DFT results

Q: What does DFT (PBEsol) give for W3SiC4 in No. 215 (using the Sn3SiC4 cell parameters)?
A: The density of states within about 0.2 eV of the Fermi level is 0.568 states/eV per atom.

Task: estimate the DFT (PBE) result for HfSiC2 in No. 156 (under biaxial strain of -1.5% in the (11-20) plane).
Answer: lattice constant a 3.305 Å, lattice constant c 10.87 Å, density 7.351 g/cm³, mean distance to the nearest neighbour 1.965 Å, shortest distance from C to its first shell of neighbours 1.841 Å and longest distance from C to its first shell of neighbours 2.210 Å

Q: What does MS2 give for Ge2Bi2STe4 in Cm (remark: doubtful: it includes the strain energy of another functional's geometry)?
A: The formation energy is -0.1 eV/atom.

Task: estimate the DFT (PBEsol) result for PdPtGeSi in No. 6 (external pressure of 10 GPa).
Answer: density of states at the Fermi level 0.242 states/eV per atom

Task: estimate the DFT (PBE) result for Li2TaNbO6 in R3 (+1.2% shear strain between [0001] and [1-100]) (remark: doubtful).
Answer: hole mass (harmonic mean over directions) 1.775 m_e

Q: What does DFT (r2SCAN) give for InBP2 in No. 160?
A: The elastic Debye temperature is 436.0 K.

Q: What does r²SCAN+SOC give for TaNb6C7 in No. 166?
A: The density of states within about 0.4 eV of the Fermi level is 0.354 states/eV per atom.

Q: What does DFT (PBE) give for Mg2STe in P3m1 (-2.4% biaxial strain in the (11-20) plane)?
A: The volume is 28 Å³/atom.